According to B2GP-PLYP-D3(BJ)//ωB97X-D3(BJ), the gas-phase ion-pair formation e⁻ + Et2O → CH3CH2OCH2⁺ + CH3⁻ + e⁻ (parent molecule: diethyl ether) (remark: not checked against measurements) has a thermochemical threshold energy at 0 K of 10.36 eV. According to CCSD(T)//ωB97X-D3(BJ), the appearance of I⁺ from gaseous CoI(CO) under electron impact (co-products: Co(CO) + 2 e⁻) (remark: not checked against measurements; includes a large, rough spin-orbit shift) has a thermochemical threshold energy at 0 K of 13.66 eV. At the PBE0-D3(BJ)//ωB97X-D3(BJ) level, the gas-phase dissociative ionization e⁻ + InHEt2 → InHEt⁺ + C2H5 + 2 e⁻ (remark: not checked against measurements) shows a thermochemical threshold energy at 0 K of 8.45 eV. According to CCSD(T)//ωB97X-D3(BJ), the gas-phase dissociative electron attachment e⁻ + CF2=CFCH=CH2 → CH2CHCCF2 + F⁻ (parent molecule: 1,1,2-trifluoro-1,3-butadiene) (remark: not checked against measurements) has a thermochemical threshold energy at 0 K of 1.52 eV. According to PBE0-D3(BJ)//ωB97X-D3(BJ), the gas-phase dissociative ionization e⁻ + IrCp(CO)(PH3) → IrCp(CO) + PH3⁺ + 2 e⁻ (remark: not checked against measurements; a ground state's spin is unsure) has a thermochemical threshold energy at 0 K of 12.27 eV. According to r2SCAN-D4//ωB97X-D3(BJ), the electron-attachment-induced cleavage of vapor-phase OsOCl₄ into neutral OsCl₄ and the atomic oxygen anion (remark: not checked against measurements; a ground state's spin is unsure) has a thermochemical threshold energy at 0 K of 3.41 eV. At the ωB97M-V//ωB97X-D3(BJ) level, the gas-phase dissociative ionization e⁻ + MoOCl(OEt) → MoO(OEt) + Cl⁺ + 2 e⁻ (remark: not checked against measurements) shows a thermochemical threshold energy at 0 K of 17.35 eV. According to ωB97M-V//ωB97X-D3(BJ), the gas-phase dissociative ionization e⁻ + Hdmpd → CH3C(CH)CH3⁺ (rearranged) + CH3CCH2 + 2 e⁻ (parent molecule: 2,4-dimethyl-1,3-pentadiene) has a thermochemical threshold energy at 0 K of 11.65 eV. According to r2SCAN-D4//ωB97X-D3(BJ), the appearance of Cl⁺ from gaseous MoCl(NH₂) under electron impact (co-products: Mo(NH₂) + 2 e⁻) (remark: not checked against measurements; a structure keeps a stray imaginary mode) has a thermochemical threshold energy at 0 K of 17.49 eV. At the r2SCAN-D4//ωB97X-D3(BJ) level, the gas-phase dissociative electron attachment e⁻ + C5Me5 → C10H14⁻ (SMILES C=C1C(C)=C(C)C(C)=C1C) + H (parent molecule: pentamethylcyclopentadienyl radical) (remark: not checked against measurements) shows a thermochemical threshold energy at 0 K of 1.96 eV. At the PBE0-D3(BJ)//ωB97X-D3(BJ) level, the gas-phase dissociative electron attachment e⁻ + ReO(NMe2) → Re(NMe2) + O⁻ (remark: not checked against measurements) shows a thermochemical threshold energy at 0 K of 5.52 eV. According to PBE0-D3(BJ)//ωB97X-D3(BJ), the gas-phase dissociative electron attachment e⁻ + HNMe2 → NMe2⁻ + H (parent molecule: dimethylamine) (remark: not checked against measurements) has a thermochemical threshold energy at 0 K of 3.38 eV. According to ωB97M-V//ωB97X-D3(BJ), the gas-phase dissociative electron attachment e⁻ + SiH3(dmae) → SiH2(dmae) + H⁻ (dmae: 2-dimethylaminoethoxo) (remark: not checked against measurements) has a thermochemical threshold energy at 0 K of 3.10 eV. At the CCSD(T)//ωB97X-D3(BJ) level, the gas-phase ion-pair formation e⁻ + InH(OEt) → In(OEt)⁺ + H⁻ + e⁻ (remark: not checked against measurements) shows a thermochemical threshold energy at 0 K of 8.45 eV. At the ωB97M-V//ωB97X-D3(BJ) level, the gas-phase dissociative electron attachment e⁻ + BMe2(SMe) → BMe(SMe) + CH3⁻ (remark: not checked against measurements) shows a thermochemical threshold energy at 0 K of 4.34 eV. At the ωB97M-V//ωB97X-D3(BJ) level, the gas-phase ion-pair formation e⁻ + SiHI → SiH⁺ + I⁻ + e⁻ (remark: not checked against measurements) shows a thermochemical threshold energy at 0 K of 7.79 eV. At the ωB97M-V//ωB97X-D3(BJ) level, the gas-phase dissociative ionization e⁻ + ZnCl(NiPr2) → Zn(NiPr2) + Cl⁺ + 2 e⁻ (remark: not checked against measurements) shows a thermochemical threshold energy at 0 K of 17.69 eV. According to B2GP-PLYP-D3(BJ)//ωB97X-D3(BJ), the gas-phase electron-impact dissociative ionization e + Ta(NH₂)₄ → Ta(NH₂)₃⁺ + NH₂ + 2e (remark: not checked against measurements) has a thermochemical threshold energy at 0 K of 9.52 eV. At the ωB97M-V//ωB97X-D3(BJ) level, the gas-phase dissociative ionization e⁻ + OiPr → iPr + O⁺ + 2 e⁻ (parent molecule: isopropoxyl radical) (remark: not checked against measurements; unsure, as CCSD(T) disagrees) shows a thermochemical threshold energy at 0 K of 17.75 eV. According to r2SCAN-D4//ωB97X-D3(BJ), the gas-phase ion-pair formation e⁻ + Mo(OMe)4 → Mo(OMe)3⁺ + OCH3⁻ + e⁻ (remark: not checked against measurements; a ground state's spin is unsure) has a thermochemical threshold energy at 0 K of 8.20 eV. According to PBE0-D3(BJ)//ωB97X-D3(BJ), the gas-phase dissociative electron attachment e⁻ + SnMe2(vinyl) → SnMe(vinyl)⁻ + CH3 (remark: not checked against measurements) has a thermochemical threshold energy at 0 K of 0.68 eV. According to PBE0-D3(BJ)//ωB97X-D3(BJ), gas-phase dissociative attachment (e + BH₂(OH₂) → H₂O + BH₂⁻) (remark: not checked against measurements; a ground state's spin is unsure; the neutral has a lower form) has a thermochemical threshold energy at 0 K of 0.26 eV. According to r2SCAN-D4//ωB97X-D3(BJ), the appearance of O⁺ from gaseous TiOCl under electron impact (co-products: TiCl + 2 e⁻) (remark: not checked against measurements) has a thermochemical threshold energy at 0 K of 20.75 eV. At the PBE0-D3(BJ)//ωB97X-D3(BJ) level, gas-phase dissociative attachment (e + Ru(OAc)₃ → OAc + Ru(OAc)₂⁻) (remark: not checked against measurements) shows a thermochemical threshold energy at 0 K of 2.19 eV.